Calculated properties

The (Zr_Hf–Cuᵢ) defect complex in monoclinic hafnium oxide (P2₁/c) (charge 0, spin 1/2, about C1 symmetry, nucleus: Hf with 7 O at 2.04 to 2.25 Å, 3.41 Å from the atom with the most spin) was studied in DD-PBE0 on HSE06 geometries (remark: this charge is never the stable one), where its Voronoi atomic spin population ρ equals 0.012 electrons.